First-principles data

rMS-RPBEl gives a (110)-oriented film of TiNiGe (with a thickness of about 8 Å, orientation given in the ordered crystal's own axes) a VBM depth below vacuum of 4.0 eV.
HSE06 gives the (110) surface of Fe5Co3PdNi [P4mm] (3.8 Å film) a net magnetic moment μ of 2.3 μB/atom.
r²SCAN+SOC predicts that the (11-20) surface of Ga2Al2N3P [R3m] (8.2 Å film) has a VBM depth below vacuum of 4.7 eV.
rev-vdW-DF2 predicts that Hf2VS2Se4 [Cm, No. 8] has a volume per atom of 22 Å³/atom.
HSE06 gives the WIr3(001) surface [Pmmn, No. 59] (d_slab = 9.6 Å) (remark: doubtful: it includes the strain energy of another functional's geometry) a specific surface energy of 3.3 J/m².
vdW-DF2 gives the BaCaSb(100) surface [P4/nmm, No. 129] (d_slab = 12.3 Å) a WF of 3.1 eV.
LDA gives the (110) surface of RbPS3 [Immm] (16.1 Å film) a calculated Eg of 1.8 eV.
r²SCAN predicts that Sb_Se in wurtzite magnesium selenide [P63mc, No. 186] (site fraction 1/24) has a substitutional energy of 3.6 eV.